Simulation summary

At the r²SCAN level, Ba4SSe3 (space group #65) (-2.4% biaxial strain in the (100) plane) shows a lattice parameter along the a axis of 9.493 angstrom, a lattice constant b of 12.87 angstrom, a c of 4.549 angstrom, a crystallographic density Dx of 4.891 g cm⁻³, a ⟨dNN⟩ of 3.208 angstrom and a minimum first-shell distance around Ba of 3.181 angstrom.

According to GFN1-xTB (tight binding), GaIn4P4Sb (space group #44) has an atomic volume of 26.8 Å³ per atom.